Simulation summary

| Crystal | System | Theory | Remark | Result |
|---|---|---|---|---|
| GaN (P63mc) at a doping level of 2.7×10²¹ cm⁻³ (6.25% substitution of N by Te) | neutral dopants on a regular lattice, r2SCAN cell of the dopant-free crystal, SOC off | LAK on r2SCAN geometries | not checked against measurements; its carriers are neither clearly free nor bound; the conduction band edge is ill-defined | ΔEC on doping, lowest sublevel of the split edge -0.831 eV; CB-edge spectral weight in the lowest split level 50 %; change in energy on doping of the second-lowest level arising from the conduction band edge splitting 0.933 eV; spectral weight carried by the second-lowest level arising from the conduction-band-edge splitting 35 % |
| 2H-WSe2:N (P63/mmc, 6.25% Se-site substitution, [N] = 2.0×10²¹ cm⁻³) | ordered uncharged dopants in a bulk layered crystal, r2SCAN+rVV10-optimized lattice of the undoped material, spin-orbit effects ignored | TASK on r2SCAN+rVV10 geometries | not checked against measurements; its carriers are neither clearly free nor bound | ΔEC on doping, lowest sublevel of the split edge 0.087 eV; CB-edge spectral weight in the lowest split level 44 %; change in energy on doping of the second-lowest level arising from the conduction band edge splitting 0.240 eV; spectral weight carried by the second-lowest level arising from the conduction-band-edge splitting 20 %; energy shift upon doping of the third-lowest level of the split conduction band minimum 0.351 eV; spectral weight of the third-lowest level into which the conduction band edge splits 15 % |
| InP (F-43m) with Ge on 3.7% of the In sites (7.3×10²⁰ cm⁻³) | periodic array of neutral dopants, at the undoped r2SCAN+rVV10 lattice, no spin-orbit coupling | TASK on r2SCAN geometries | not checked against measurements; its carriers are neither clearly free nor bound; the conduction band edge is ill-defined | ΔEC on doping, lowest sublevel of the split edge -0.576 eV; CB-edge spectral weight in the lowest split level 35 %; change in energy on doping of the second-lowest level arising from the conduction band edge splitting 0.168 eV; spectral weight carried by the second-lowest level arising from the conduction-band-edge splitting 63 % |
| 2H-phase MoSe2 (P63/mmc) with 2.08% N-for-Se substitution (dopant concentration 6.7×10²⁰ cm⁻³) | ordered uncharged dopants in a bulk layered crystal, r2SCAN+rVV10-optimized lattice of the undoped material, spin-orbit effects ignored | r2SCAN on r2SCAN+rVV10 geometries | not checked against measurements; its carriers are neither clearly free nor bound | shift upon doping of the lowest component of the split minority-spin CBM 0.023 eV; spectral weight of the lowest level of the split conduction band edge (minority spin) 59 %; shift of the second-lowest minority-spin CBM-derived level upon doping 0.100 eV; spectral weight of the next-to-lowest minority-spin level formed by the splitting of the bottom of the conduction band 19 %; shift on doping of the third-lowest level into which the conduction band edge splits (minority spin) 0.182 eV; spectral weight of the third-lowest level into which the conduction band edge splits (minority spin) 7 % |
| Bi-substituted SiGe (F-43m, 0.926% Bi occupancy on the Ge site, 2.2×10²⁰ cm⁻³) | non-SOC calculation, ordered alloy host at its undoped r2SCAN lattice constants, periodic neutral impurity array | LAK on r2SCAN geometries | not checked against measurements | ΔEC on doping, lowest sublevel of the split edge -0.059 eV; CB-edge spectral weight in the lowest split level 46 %; change in energy on doping of the second-lowest level arising from the conduction band edge splitting -0.011 eV; spectral weight carried by the second-lowest level arising from the conduction-band-edge splitting 50 % |
| InGaZnO4 in the R3m structure with 11.1% Nb occupancy of the In positions (dopant density 1.4×10²¹ cm⁻³) | host crystal with unmixed Ga and Zn layers at its undoped r2SCAN lattice constants, regularly spaced neutral dopants on sites with mirror symmetry only, without spin-orbit effects | HSE06 on r2SCAN geometries | not checked against measurements; another form is close in energy, and other methods may prefer it | shift ΔE of the lowest CBM-derived majority-spin level upon doping -0.516 eV; spectral weight of the lowest majority-spin level of the split conduction band minimum 12 %; shift of the second-lowest majority-spin component of the split CBM relative to the undoped CBM -0.012 eV; spectral weight of the second-lowest level into which the conduction band edge splits (majority spin) 86 % |
| germanium (space group Fd-3m) substitutionally doped with aluminum to 2.0×10²⁰ atoms/cm³ (0.463 atomic percent) | neutral dopants in a periodic supercell, undoped r2SCAN lattice parameters, without SOC, CBM taken at L | LAK on r2SCAN geometries | not checked against measurements | ΔEC on doping, lowest sublevel of the split edge 0.011 eV; CB-edge spectral weight in the lowest split level 75 %; change in energy on doping of the second-lowest level arising from the conduction band edge splitting 0.052 eV; spectral weight carried by the second-lowest level arising from the conduction-band-edge splitting 24 % |
| boron-doped 4H-SiC (P6_3mc) containing 3.0×10²¹ cm⁻³ of substitutional B_C (6.25% of that sublattice) | periodic supercell, dopant charge state q = 0, k site next to 4 Si, undoped r2SCAN cell parameters, site point group 3m, SOC not included | r²SCAN | not checked against measurements; another form is close in energy, and other methods may prefer it; its carriers are neither clearly free nor bound | shift upon doping of the lowest component of the split minority-spin CBM 0.023 eV; spectral weight of the lowest level of the split conduction band edge (minority spin) 52 %; shift of the second-lowest minority-spin CBM-derived level upon doping 0.341 eV; spectral weight of the next-to-lowest minority-spin level formed by the splitting of the bottom of the conduction band 42 % |